Crystal & Space group & System & measured & Method & Remark & Result \\
\hline
Rb2SF4Cl2 & I4/m & - & - & PBEsol+D3(BJ) & - & direction-averaged optical dielectric constant 2.555; mean long-wavelength refractive index 1.598; birefringence (n$_{e}$ − n$_{o}$) 0.259 \\
Na3LiSr2O4 & Cm & +1% biaxial strain in the (100) plane & - & r²SCAN+D3(BJ)-ATM & - & direction-averaged optical dielectric constant 3.113; mean long-wavelength refractive index 1.764 \\
LuMoO$_{4}$I & C2/m, No. 12 & - & - & GGA-PBEsol & doubtful & direction-averaged optical dielectric constant 4.957; mean long-wavelength refractive index 2.227 \\
Cd$_{2}$MgBeS$_{2}$Se$_{2}$ & Pm, No. 6 & - & - & GGA-PBEsol & - & direction-averaged optical dielectric constant 5.891; mean long-wavelength refractive index 2.427 \\
LiGaS$_{2}$ & I-42d, No. 122 & - & - & GGA-PBEsol & - & direction-averaged optical dielectric constant 5.040; mean long-wavelength refractive index 2.245; birefringence (n$_{e}$ − n$_{o}$) 0.072 \\
CaCdAsH & P6$_{3}$mc, No. 186 & +1.5% uniaxial strain along [11-20], other dimensions held & - & GAM & doubtful & direction-averaged optical dielectric constant 9.345; mean long-wavelength refractive index 3.057 \\
ZnCdP4 & Pc & +1.5% shear strain between [010] and [001] & - & r²SCAN+D4 & - & direction-averaged optical dielectric constant 8.950; mean long-wavelength refractive index 2.992 \\
CaTlO$_{6}$I & P312, No. 149 & on the lattice of BaTlO6I & - & AK13 & - & direction-averaged optical dielectric constant 3.287; mean long-wavelength refractive index 1.813 \\
ordered LiTa$_{1.5}$Nb$_{1.5}$O$_{8}$ & C2, No. 5 & - & - & GGA-PBEsol & - & direction-averaged optical dielectric constant 5.451; mean long-wavelength refractive index 2.335 \\
HfCl$_{4}$ & I4$_{1}$/amd, No. 141 & - & - & GGA-PBEsol & - & direction-averaged optical dielectric constant 4.792; mean long-wavelength refractive index 2.189; birefringence (n$_{e}$ − n$_{o}$) -0.156 \\
InGaAlP3 & P63mc & - & - & r²SCAN+D4 & - & direction-averaged optical dielectric constant 8.650; mean long-wavelength refractive index 2.941 \\
Cd2SnSe4 & I-42m & - & - & r²SCAN & - & direction-averaged optical dielectric constant 6.316; mean long-wavelength refractive index 2.513 \\
Ca$_{4}$BiTe$_{2}$Br & I4/mmm, No. 139 & - & - & GAM & doubtful & direction-averaged optical dielectric constant 7.283; mean long-wavelength refractive index 2.699 \\
Fr$_{2}$AgBiBr$_{2}$Cl$_{4}$ & I4/mmm, No. 139 & - & - & r²SCAN+D3(BJ)-ATM & - & direction-averaged optical dielectric constant 4.122; mean long-wavelength refractive index 2.030 \\
CsLiTeCl$_{6}$ & P312, No. 149 & - & - & GGA-PBEsol & - & direction-averaged optical dielectric constant 3.080; mean long-wavelength refractive index 1.755; birefringence (n$_{e}$ − n$_{o}$) -0.128 \\
ordered Si$_{0.5}$Ge$_{0.5}$ & P6$_{3}$mc, No. 186 & - & - & GGA-PBEsol & doubtful & direction-averaged optical dielectric constant 14.89; mean long-wavelength refractive index 3.859 \\
Hf$_{3}$GeO$_{8}$ & I-42m, No. 121 & - & - & r²SCAN+D3(BJ) & - & direction-averaged optical dielectric constant 4.519; mean long-wavelength refractive index 2.126; birefringence (n$_{e}$ − n$_{o}$) -0.076 \\
SrClBr & R-3m & +1% biaxial strain in the (11-20) plane & - & r²SCAN+D3(BJ)-ATM & - & direction-averaged optical dielectric constant 2.917; mean long-wavelength refractive index 1.708 \\
Na$_{3}$InI$_{3}$Cl$_{3}$ & P1, No. 1 & - & - & r²SCAN & - & direction-averaged optical dielectric constant 3.318; mean long-wavelength refractive index 1.821 \\
SrLaI$_{5}$ & C2/c, No. 15 & - & - & GGA-PBEsol & - & direction-averaged optical dielectric constant 5.542; mean long-wavelength refractive index 2.354 \\
Cs$_{4}$H$_{4}$S$_{2}$TeSe & Cm, No. 8 & - & - & GGA-PBEsol & - & direction-averaged optical dielectric constant 3.155; mean long-wavelength refractive index 1.776 \\
Zn5SeTe4 & R3m & - & - & GGA-PBEsol & doubtful & direction-averaged optical dielectric constant 8.942; lattice thermal conductivity (κ$_{xx}$ + κ$_{yy}$ + κ$_{zz}$)/3 at 300 K 10.42 W/m-K; phonon thermal conductivity perpendicular to the c-axis at 300 K 10.94 W/m-K; c-axis κ$_{lat}$ at 300 K 9.393 W/m-K; average κ$_{L}$ at 300 K (isotopically pure) 10.78 W/m-K; mean long-wavelength refractive index 2.990 \\
Sn$_{2}$PbS$_{2}$I$_{2}$ & C2/m, No. 12 & - & - & GGA-PBEsol & doubtful & direction-averaged optical dielectric constant 9.891; mean long-wavelength refractive index 3.145 \\
double perovskite Ba$_{2}$ScSbO$_{6}$ & - & - & - & AM05 & - & direction-averaged optical dielectric constant 4.542; mean long-wavelength refractive index 2.131; birefringence (n$_{e}$ − n$_{o}$) 0.000 \\
CdS & P42/mnm & -3.6% uniaxial strain along [110] & unstrained CdS (P63mc): electronic permittivity = 5.3; unstrained CdS (wurtzite, P63mc): refractive index = 2.506 (at 589 nm, 293 K) & r²SCAN+D4 & - & direction-averaged optical dielectric constant 5.207; mean long-wavelength refractive index 2.282 \\
LaRhTe & F-43m, No. 216 & - & - & GGA-PBEsol & doubtful & direction-averaged optical dielectric constant 17.09; mean long-wavelength refractive index 4.133 \\
thortveitite-type Y$_{2}$Si$_{2}$O$_{7}$ & - & - & Y2Si2O7 (phase not stated): refractive index = 1.738 (at 589 nm, middle principal value) & r²SCAN & - & direction-averaged optical dielectric constant 3.058; mean long-wavelength refractive index 1.749 \\
ordered Ba$_{0.5}$Sr$_{1.5}$MgAs$_{2}$ & Cm, No. 8 & - & - & r²SCAN & - & direction-averaged optical dielectric constant 7.607; mean long-wavelength refractive index 2.758 \\
LiICl$_{2}$ & P6$_{3}$/mmc, No. 194 & - & - & r²SCAN & doubtful & direction-averaged optical dielectric constant 3.663; mean long-wavelength refractive index 1.914 \\
2H-ZnSe & - & - & ZnSe (F-43m): refractive index = 2.44 (at 2000 nm, 298 K); ZnSe (cubic, F-43m): electronic permittivity = 5.9 & GGA-PBEsol & doubtful & direction-averaged optical dielectric constant 7.242; mean long-wavelength refractive index 2.691 \\
KTlSSe & I212121 & - & - & r²SCAN & doubtful & direction-averaged optical dielectric constant 5.511; mean long-wavelength refractive index 2.348 \\
FrTl2NbSe4 & I-42m & - & - & r²SCAN+D3(BJ)-ATM & - & direction-averaged optical dielectric constant 5.800; mean long-wavelength refractive index 2.408; birefringence (n$_{e}$ − n$_{o}$) -0.383 \\